Simulation summary

According to PBE+D3(BJ), a neutral Se-on-Pt antisite defect (Se_{Pt}) in 1T-platinum diselenide (under +1.5% of biaxial strain in the (0001) plane, 27-atom cell) (remark: doubtful: the average over energy may be far from the value at the Fermi level itself, and can even change the other way) has a DOS within ~0.4 eV of E_F of 0.352 states/eV per atom.
At the r²SCAN level, Ti3Nb2CN4 (space group Cm) shows a DOS within ~0.4 eV of E_F of 0.381 states/eV per atom.